First-principles data

r2SCAN gives Co3NiSi8 (space group Pm-3m) a density of 5.06 g/cm³, an energy above competing phases of -10 meV/atom, a cohesive energy of 5.10 eV/atom and a states at Fermi level of 0.26 per eV per atom.
r2SCAN gives ScInTe3 (space group R-3m) (no spin) a density of 5.14 g/cm³ and a cohesive energy of 3.57 eV/atom.
r2SCAN gives chalcopyrite CuGaTe2 (space group I-42d) a density of 5.91 g/cm³, an energy above competing phases of -36 meV/atom and a cohesive energy of 3.16 eV/atom. In experiments on it, the density is 5.99 g/cm³ (chalcopyrite) and the cohesive energy is 3.239 eV per atom (heat of atomization).
r2SCAN+rVV10 predicts that HgIBr (space group Cmc21) has a density of 6.32 g/cm³, an energy above competing phases of 6 meV/atom and a cohesive energy of 1.66 eV/atom.
r2SCAN predicts that Cu₄ZnGe₂S₇ (space group Cc, No. 9) has a density of 4.44 g/cm³, an energy above competing phases of 10 meV/atom and a cohesive energy of 3.74 eV/atom.
r2SCAN gives LaCuS₂ (space group P2₁/c, No. 14) a density of 5.35 g/cm³, an energy above competing phases of 12 meV/atom and a cohesive energy of 5.12 eV/atom. Experimentally, it has a density of 5.3 g/cm³ (monoclinic, single crystal, X-ray density).
r2SCAN predicts that La₃LuSe₆ (space group Pnnm, No. 58) has a density of 6.45 g/cm³, an energy above competing phases of -6 meV/atom and a cohesive energy of 5.43 eV/atom.
r2SCAN gives Ba2SiTe4 (space group P21/m) a density of 5.04 g/cm³, an energy above competing phases of -3 meV/atom and a cohesive energy of 3.83 eV/atom. In the lab, it shows a density of 5.2 g/cm³ (monoclinic, calculated from lattice parameters, X-ray).
r2SCAN predicts that Dy2Ho2Ir3 (space group R-3m) has a density of 13.31 g/cm³, an energy above competing phases of -3 meV/atom and a states at Fermi level of 0.42 per eV per atom.
r2SCAN gives CaAl2Si2-type BaCd2As2 (space group P-3m1) a density of 6.14 g/cm³, an energy above competing phases of -86 meV/atom and a cohesive energy of 2.79 eV/atom.
r2SCAN predicts that Hf15ZrO32 (space group Im-3m) has a density of 10.63 g/cm³ and an energy above competing phases of 78 meV/atom.
optB86b-vdW predicts that TiTeSe (space group P3m1) has a density of 5.83 g/cm³, an energy above competing phases of -8 meV/atom and a states at Fermi level of 0.42 per eV per atom. Experiment gives TiTeSe (CdI2 type, P-3m1) a density of 5.79 g/cm³ (X-ray diffraction).
r2SCAN gives BaPd₂Se₄ (space group P2₁/m, No. 11) a density of 6.15 g/cm³, an energy above competing phases of -7 meV/atom and a cohesive energy of 3.85 eV/atom.
r2SCAN predicts that Ti₂SnN (space group P6₃/mmc, No. 194) has a density of 6.55 g/cm³, an energy above competing phases of 9 meV/atom, a cohesive energy of 5.51 eV/atom and a states at Fermi level of 0.72 per eV per atom.
r2SCAN predicts that Lu₃SnO (space group Pm3̄m, No. 221) has a density of 10.97 g/cm³, an energy above competing phases of 252 meV/atom, a cohesive energy of 5.25 eV/atom and a states at Fermi level of 0.91 per eV per atom.
r2SCAN predicts that Rb₃NaW₂O₈ (space group P3̄m1, No. 164) has a density of 4.98 g/cm³, an energy above competing phases of 1 meV/atom and a cohesive energy of 5.36 eV/atom.
r2SCANh predicts that Li₁₆Tl₁₅Zn₁₆PtS₃₂ (space group P1, No. 1) has a density of 5.39 g/cm³ and an energy above competing phases of 66 meV/atom.
r2SCAN+rVV10 gives N₃SeS₄Cl₅ (space group P2₁/c, No. 14) a density of 2.43 g/cm³, an energy above competing phases of 224 meV/atom and a cohesive energy of 2.79 eV/atom.
r2SCAN gives Fe₂Cu₂Ga (space group R3̄m, No. 166) a density of 8.38 g/cm³, an energy above competing phases of 104 meV/atom, a cohesive energy of 3.99 eV/atom and a states at Fermi level of 0.30 per eV per atom.
r2SCAN predicts that InIrO₄ (space group Cmmm, No. 65) has a density of 8.64 g/cm³, an energy above competing phases of 29 meV/atom and a cohesive energy of 4.70 eV/atom.
r2SCAN predicts that Ba₄Pd₃Cu (space group Pmm2, No. 25) has a density of 6.21 g/cm³, an energy above competing phases of 19 meV/atom, a cohesive energy of 3.49 eV/atom and a states at Fermi level of 0.44 per eV per atom.
r2SCAN+rVV10 predicts that Hg8Zn3MnSe12 (space group P1) has a density of 7.24 g/cm³, an energy above competing phases of 26 meV/atom and a cohesive energy of 2.38 eV/atom.
r2SCAN+rVV10 gives elpasolite-type (NH₄)₂NaGaF₆ a density of 2.71 g/cm³, an energy above competing phases of -10 meV/atom and a cohesive energy of 3.75 eV/atom.
HSE06 gives Mn16PtCr7O32 (space group P-1) a density of 5.27 g/cm³ and an energy above competing phases of 36 meV/atom.
r2SCAN predicts that La₂O₂Te (space group I4/mmm, No. 139) has a density of 6.47 g/cm³, an energy above competing phases of -219 meV/atom and a cohesive energy of 6.46 eV/atom.
r2SCAN predicts that Nb6Ni6Zn (space group R-3m) has a density of 8.96 g/cm³, an energy above competing phases of -4 meV/atom, a cohesive energy of 5.46 eV/atom and a states at Fermi level of 0.89 per eV per atom.
PBEsol predicts that CuPt-ordered GaAlAs₂ has a density of 4.50 g/cm³ and an energy above competing phases of 3 meV/atom.
r2SCAN+rVV10 predicts that HfZrS₆ (space group Pm, No. 6) has a density of 4.64 g/cm³, an energy above competing phases of 0 meV/atom and a cohesive energy of 5.31 eV/atom.
r2SCAN predicts that CuGaSeS (space group Cc, No. 9) has a density of 5.04 g/cm³, an energy above competing phases of 5 meV/atom and a cohesive energy of 3.69 eV/atom.
r2SCAN gives ErFe₃Co₂ (space group P6/mmm, No. 191) a density of 8.78 g/cm³, an energy above competing phases of 58 meV/atom and a states at Fermi level of 0.54 per eV per atom.
r2SCAN predicts that YNiRuSi₂ (space group I4̄m2, No. 119) has a density of 6.50 g/cm³, an energy above competing phases of 15 meV/atom, a cohesive energy of 5.79 eV/atom and a states at Fermi level of 0.47 per eV per atom.
r2SCAN+rVV10 predicts that Ca₂ZnBi₂ (space group Cmc2₁, No. 36) has a density of 6.42 g/cm³, an energy above competing phases of 8 meV/atom and a cohesive energy of 3.03 eV/atom.